Simulation summary

When Sb at the Σ13 (320)[001] symmetric tilt grain boundary in fcc Cu (substituting for Cu 1.3 Å from the boundary plane, one solute atom per 0.69 nm²) is calculated with r2SCAN (remark: this method missed its lab check), the segregation energy from a substitutional site in bulk Cu (negative if bound) is -0.38 eV.